crystal, space group, functional, average volume per atom [Å³ per atom]
Be1 Cd1 P4 Si2, I-4, DFT (r2SCAN), 19
Bi2Pd2O7, Fd-3m, DFT (r2SCAN), 13